Computed values

Ir2InO6 [P-31m]
functional: mBEEF
electronic density of states near the Fermi level (within about 0.4 eV): 0.558 states/eV per atom
spin polarization near the Fermi level: -25.65 %
max. atomic spin moment ms: 0.870 Bohr magnetons

AsSeCl [P3m1], sheet, 1-layer
functional: HSE06+D3(BJ)
remark: doubtful
IP: 6.1 eV

WReSSe3 [Pmn21], sheet, 2-layer
functional: r2SCAN+rVV10+SOC
remark: doubtful: the cells may differ in a second way, such as a distortion that only some of them made, so their differences needn't come from the stated change
workfunction: 4.4 eV

TaIrSi(001) slab [Pnma], t_film = 10.9 Å
functional: TASK
workfunction: 4.2 eV